Compound	Symmetry	Functional	Isotropic shear modulus μ (Hill approximation) [GPa]	Isotropic Young's modulus in the Voigt–Reuss–Hill (VRH) scheme [GPa]	C11 [GPa]	C12 [GPa]	C13 [GPa]	C33 [GPa]
Pd8Ag	I4/mmm	EAM (force field)	45.93	127.2	257.8	125.2	165.8	219.3